Simulation summary

Q: What does r2SCAN give for La(CN2)Br in #11?
A: The La 5d electron count per atom (filled states) is 1.3, the band center ε_5d − E_VBM of occupied La states is -2.90 eV, the La 4f electron count per atom (filled states) is 0.2, the band center ε_4f − E_VBM of occupied La states is -1.68 eV, the C 2p electron count per atom (filled states) is 1.9 and the band center ε_2p − E_VBM of occupied C states is -4.50 eV.

Task: estimate the r2SCAN result for Y3Au2Ga3 in Cmcm.
Answer: Ga 4p electron count per atom (filled states) 2.6 and occupied Ga 4p band centre relative to EF -2.36 eV

Task: estimate the r2SCAN result for LiSrRhH6 in #216.
Answer: Rh 4d electron count per atom (filled states) 8.4, band center ε_4d − E_VBM of occupied Rh states -0.92 eV, H 1s electron count per atom (filled states) 1.3 and band center ε_1s − E_VBM of occupied H states -1.65 eV

Task: estimate the r2SCAN result for ScPd4In3 in #139.
Answer: In 5p electron count per atom (filled states) 2.2 and occupied In 5p band centre relative to EF -3.48 eV

Q: What does r2SCAN+rVV10 give for C7H17CoF3N5O6S in P21?
A: The F 2p electron count per atom (filled states) is 5.1 and the band center ε_2p − E_VBM of occupied F states is -6.69 eV.

Q: What does r2SCAN+rVV10 give for C14H21BrO3 in P21?
A: The Br 4p electron count per atom (filled states) is 5.1 and the band center ε_4p − E_VBM of occupied Br states is -1.63 eV.

Task: estimate the r2SCAN result for Zr3TcHg2 in #123.
Answer: Zr 4d electron count per atom (filled states) 3.2, occupied Zr 4d band centre relative to EF -1.91 eV, Tc 4d electron count per atom (filled states) 6.2, occupied Tc 4d band centre relative to EF -2.20 eV, Hg 5d electron count per atom (filled states) 9.8 and occupied Hg 5d band centre relative to EF -7.78 eV

Q: What does r2SCAN+rVV10 give for BaAg2ThI8 in P-1?
A: The Ag 4d electron count per atom (filled states) is 9.9, the band center ε_4d − E_VBM of occupied Ag states is -2.74 eV, the Ba 5p electron count per atom (filled states) is 6.0, the band center ε_5p − E_VBM of occupied Ba states is -12.96 eV, the Th 6d electron count per atom (filled states) is 2.3 and the Th 5f electron count per atom (filled states) is 0.6.

Task: estimate the r2SCAN result for KTlTeF6 in #163.
Answer: Te 5s electron count per atom (filled states) 1.8, band center ε_5s − E_VBM of occupied Te states -8.48 eV, Te 5p electron count per atom (filled states) 1.4, band center ε_5p − E_VBM of occupied Te states -6.35 eV, F 2p electron count per atom (filled states) 5.6 and band center ε_2p − E_VBM of occupied F states -4.11 eV

Task: estimate the r2SCAN result for YHf2Co2 in #139.
Answer: Y 4d electron count per atom (filled states) 2.0, occupied Y 4d band centre relative to EF -1.91 eV, Hf 5d electron count per atom (filled states) 3.2, occupied Hf 5d band centre relative to EF -1.83 eV, Co 3d electron count per atom (filled states) 7.9 and occupied Co 3d band centre relative to EF -1.73 eV

Q: What does r2SCAN give for AcRhTeO6 in #149?
A: The Te 5s electron count per atom (filled states) is 0.8, the band center ε_5s − E_VBM of occupied Te states is -10.23 eV, the Te 5p electron count per atom (filled states) is 1.3, the band center ε_5p − E_VBM of occupied Te states is -6.55 eV, the O 2p electron count per atom (filled states) is 4.8 and the band center ε_2p − E_VBM of occupied O states is -3.76 eV.

Task: estimate the r2SCAN result for Ca4Ag2AuIn in #166.
Answer: Ag 4d electron count per atom (filled states) 9.9, occupied Ag 4d band centre relative to EF -4.82 eV, Au 5d electron count per atom (filled states) 9.9, occupied Au 5d band centre relative to EF -4.67 eV, In 5s electron count per atom (filled states) 1.6 and occupied In 5s band centre relative to EF -5.15 eV

Q: What does r2SCAN give for YCoAg in #63?
A: The Y 4d electron count per atom (filled states) is 2.2, the occupied Y 4d band centre relative to EF is -2.03 eV, the Co 3d electron count per atom (filled states) is 7.8, the occupied Co 3d band centre relative to EF is -2.18 eV, the Ag 4d electron count per atom (filled states) is 9.8 and the occupied Ag 4d band centre relative to EF is -4.92 eV.

Q: What does r2SCAN give for Nb2Co3Ru3 in #47?
A: The Nb 4d electron count per atom (filled states) is 4.2, the occupied Nb 4d band centre relative to EF is -3.02 eV, the Co 3d electron count per atom (filled states) is 7.7, the occupied Co 3d band centre relative to EF is -2.38 eV, the Ru 4d electron count per atom (filled states) is 7.3 and the occupied Ru 4d band centre relative to EF is -2.84 eV.

Q: What does r2SCAN+rVV10 give for C6H6Cl2KNO3S in #14?
A: The N 2p electron count per atom (filled states) is 3.7, the band center ε_2p − E_VBM of occupied N states is -2.77 eV, the H 1s electron count per atom (filled states) is 0.6, the band center ε_1s − E_VBM of occupied H states is -6.11 eV, the S 3p electron count per atom (filled states) is 1.5 and the band center ε_3p − E_VBM of occupied S states is -6.99 eV.

Q: What does r2SCAN give for AgSbF6 in #132?
A: The F 2p electron count per atom (filled states) is 5.6 and the band center ε_2p − E_VBM of occupied F states is -4.05 eV.

Task: estimate the r2SCAN result for In2GaSn3 in C2/m.
Answer: In 5s electron count per atom (filled states) 1.3, occupied In 5s band centre relative to EF -5.02 eV, In 5p electron count per atom (filled states) 1.8, occupied In 5p band centre relative to EF -3.54 eV, Ga 4s electron count per atom (filled states) 1.2 and occupied Ga 4s band centre relative to EF -6.20 eV

Q: What does r2SCAN+U give for CuPdGaO4 in #74?
A: The Ga 4p electron count per atom (filled states) is 0.7, the band center ε_4p − E_VBM of occupied Ga states is -5.21 eV, the O 2p electron count per atom (filled states) is 4.9 and the band center ε_2p − E_VBM of occupied O states is -4.35 eV.

Task: estimate the r2SCAN result for La8CoZn2 in #12.
Answer: Zn 3d electron count per atom (filled states) 9.9 and occupied Zn 3d band centre relative to EF -7.07 eV

Q: What does r2SCAN give for CaPdAlGe2 in #119?
A: The Pd 4d electron count per atom (filled states) is 9.4, the occupied Pd 4d band centre relative to EF is -3.78 eV, the Al 3p electron count per atom (filled states) is 2.1, the occupied Al 3p band centre relative to EF is -4.85 eV, the Ge 4s electron count per atom (filled states) is 1.3 and the occupied Ge 4s band centre relative to EF is -9.63 eV.

Task: estimate the r2SCAN result for Cu6SnGe in Pmm2.
Answer: Ge 4s electron count per atom (filled states) 1.6, occupied Ge 4s band centre relative to EF -9.10 eV, Ge 4p electron count per atom (filled states) 3.5 and occupied Ge 4p band centre relative to EF -4.18 eV

Q: What does r2SCAN give for ZrTcSb in #139?
A: The Zr 4d electron count per atom (filled states) is 3.1, the occupied Zr 4d band centre relative to EF is -2.79 eV, the Tc 4d electron count per atom (filled states) is 6.3, the occupied Tc 4d band centre relative to EF is -2.60 eV, the Sb 5s electron count per atom (filled states) is 1.5 and the occupied Sb 5s band centre relative to EF is -10.69 eV.

Q: What does r2SCAN+rVV10 give for ZnGa2Te3S in #1?
A: The Zn 3d electron count per atom (filled states) is 10, the band center ε_3d − E_VBM of occupied Zn states is -6.92 eV, the Ga 4s electron count per atom (filled states) is 1.1, the band center ε_4s − E_VBM of occupied Ga states is -7.18 eV, the Ga 4p electron count per atom (filled states) is 1.9 and the Te 5s electron count per atom (filled states) is 1.7.

Task: estimate the r2SCAN result for Pd3CuGe2 in #72.
Answer: Pd 4d electron count per atom (filled states) 9.3, occupied Pd 4d band centre relative to EF -3.77 eV, Cu 3d electron count per atom (filled states) 9.7, occupied Cu 3d band centre relative to EF -3.64 eV, Ge 4s electron count per atom (filled states) 1.5 and occupied Ge 4s band centre relative to EF -9.47 eV

Task: estimate the r2SCAN result for Ti2ZnIn in I4/mmm.
Answer: In 5p electron count per atom (filled states) 3.0 and occupied In 5p band centre relative to EF -2.87 eV

Task: estimate the r2SCAN+rVV10 result for C2H9Ag2N2S3Sb in #7.
Answer: S 3p electron count per atom (filled states) 4.8 and band center ε_3p − E_VBM of occupied S states -2.27 eV

Task: estimate the r2SCAN result for ZrPtCuIn in F-43m.
Answer: In 5s electron count per atom (filled states) 1.2, occupied In 5s band centre relative to EF -6.66 eV, In 5p electron count per atom (filled states) 2.6 and occupied In 5p band centre relative to EF -3.34 eV

Task: estimate the r2SCAN+rVV10 result for C14H20N2O3S in P-1.
Answer: C 2p electron count per atom (filled states) 2.9, band center ε_2p − E_VBM of occupied C states -4.89 eV, H 1s electron count per atom (filled states) 0.6, band center ε_1s − E_VBM of occupied H states -5.11 eV, O 2p electron count per atom (filled states) 4.7 and band center ε_2p − E_VBM of occupied O states -4.16 eV

Q: What does r2SCAN give for La7Pt5Ag in Cmcm?
A: The Ag 4d electron count per atom (filled states) is 9.7 and the occupied Ag 4d band centre relative to EF is -5.17 eV.

Task: estimate the r2SCAN+rVV10 result for C11H16N3O8P in P-1.
Answer: C 2p electron count per atom (filled states) 2.9, band center ε_2p − E_VBM of occupied C states -4.84 eV, H 1s electron count per atom (filled states) 0.6, band center ε_1s − E_VBM of occupied H states -4.97 eV, P 3p electron count per atom (filled states) 1.9 and band center ε_3p − E_VBM of occupied P states -4.23 eV

Task: estimate the r2SCAN result for LiO2 in #14.
Answer: O 2p electron count per atom (filled states) 4.3 and occupied O 2p band centre relative to EF -4.79 eV

Task: estimate the r2SCAN result for LaAg2GaGe in P4/nmm.
Answer: Ge 4p electron count per atom (filled states) 3.2 and occupied Ge 4p band centre relative to EF -2.50 eV